First-principles data

LiSb3O8 in P21/c, #14; HSE06 (remark: doubtful); hole mass (harmonic mean over directions) 2.166 m_e